DFT results

gas-phase H₂O activation by CoCl₂ through oxidative addition to yield CoH(OH)Cl₂ was studied in r2SCAN-D4//ωB97X-D3(BJ) (remark: the same calculation in ωB97M-V missed its lab check on transition metals' reaction enthalpies; a species has a lower, rearranged form), where its ΔH_rxn at 298 K equals 140.6 kJ/mol.
Within PBE0-D3(BJ)//ωB97X-D3(BJ), the bimolecular gas-phase exchange TaI₅ + TiCl₄ → TaClI₄ + TiCl₃I (remark: not checked against measurements) is found to have a ΔH_rxn at 298 K of -4.2 kJ/mol.